Calculated properties

Crystal  Case  Method  Remark  Result
isolated neutral Mg–Tc diatomic system  lowest electronic state found, relative to the separated-atom limit  scalar-relativistic PBE0  not checked against measurements  energy relative to the separated atoms at R = 1.1 Å 61.66 eV; energy relative to the separated atoms at R = 1.2 Å 40.05 eV; energy relative to the separated atoms at R = 1.3 Å 26.39 eV; energy relative to the separated atoms at R = 1.4 Å 17.72 eV; energy relative to the separated atoms at R = 1.5 Å 11.63 eV; energy relative to the separated atoms at R = 1.6 Å 7.613 eV
gas-phase reaction InMe2(NHiPr) → InHMe2 + HN=CMe2  -  PBE0-D3(BJ)  -  imaginary frequency of the transition state (absolute value) 711 1/cm; TS C-H bond distance (cleaving bond) 1.680 Å; TS In-N bond distance (cleaving bond) 2.281 Å; forming In-H bond length in the transition state 1.900 Å